Computed values

Compound & System & Theory & Remark & Result \\
\hline
the reaction Mo((CH3)3CN)2(N(CH3)2)2* → Mo(CH3C(CH2)(CH3)N)((CH3)3CN)(N(CH3)2)2* + H* on Mo(110) precovered with 4.6 NH per nm² & 1.75 nm² cell & optB88-vdW//rev-vdW-DF2 & the same calculation in rev-vdW-DF2 missed its lab check on clean surfaces' barriers & activation barrier relative to the adsorbed reactant 0.83 eV; transition-state level on the energy profile, with the gas-phase reactant as zero -2.74 eV; ΔΔE_TS (covered − clean, each vs. gas phase) 1.08 eV \\
RuO3* → RuO2* + O* on Ru(0001) precovered with 5.9 I/nm² & in-plane cell area 1.02 nm² & RPBE//rev-vdW-DF2 & the saddle has no imaginary mode on a rigid slab & activation barrier relative to the adsorbed reactant 0.19 eV; reverse activation barrier from the separately adsorbed products 1.13 eV; ΔΔE_TS (covered − clean, each vs. gas phase) 2.08 eV \\